HSE06 at r²SCAN's lattice predicts that the point defect B_i in c-silicon (charge -1, C1 but nearly Cs symmetry, local vibrational mode: the highest of 3) has a harmonic vibrational frequency (64-site supercell, single k-point) of 842 cm-1.

rev-vdW-DF2 predicts that the band of the Si-O stretch of OH bonded to Hf and Si (mixed with the motion of the slab's own bonds; one mode per cell) at the reacting site after the step O-H* + HfCl4 → O-HfCl3* + HCl on OH-terminated α-cristobalite SiO2(101) with 4.9 single Si-OH groups per nm² (slab model with a cell area of 1.6 nm²) (remark: such values missed their lab check in r2SCAN+rVV10; the product may have lower forms; less sure, as it couples to atoms that were held) has a band position (harmonic approximation) of 799 cm-1.

rev-vdW-DF2 predicts that the band of the antisymmetric N-C stretch of CH3 bonded to N (mixed with the skeletal bend at Si bonded to C and three N; 2 modes per cell) at the reacting site after the step N-H* + SiMe2(NMe2)2 → N-SiMe(NMe2)2* + CH4 on β-Si3N4(0001) with 6.0 NH2/nm² and 6.0 NH/nm² (slab model with a cell area of 1.5 nm²) (remark: such values missed their lab check in r2SCAN+rVV10; the product may have lower forms) has a mean harmonic wavenumber weighted by IR intensity of 1165 cm-1.